Computed values

r2SCAN ΔSCF on HSE06 geometries gives an O atom (bonded to 2 Si at 1.61 to 1.65 Å with an angle of 137°; 2.3 Å from the defect's centre; 0.3 Å into the amorphous SiO2 from the interface) at an O vacancy with added H (charge -1; 1.1 Å into the Si from the interface) in a stack of SiO2 on (001) silicon (model 2) (remark: atoms' shifts narrowly missed their lab check; one small model of the interface; the passivant doesn't stay bonded at the defect) an O 1s binding energy shift with respect to the same atom without the defect of -0.41 eV. HSE06 gives a P substitutional on Si (P(Si)) in sinoite (Si2N2O) (charge 0, spin 1/2, about C1 symmetry, nucleus: Si with 1 O at 1.63 Å and 3 N at 1.71 to 1.72 Å, 2.98 Å from the atom with the most spin) (remark: this charge is never the stable one; the isotropic part lacks core polarization) a weakest principal silicon-29 hyperfine coupling of 2.94 MHz, a ²⁹Si principal hyperfine coupling constant (intermediate in magnitude) of 7.20 MHz and a ²⁹Si HF tensor principal value Aii (largest in magnitude) of 7.98 MHz.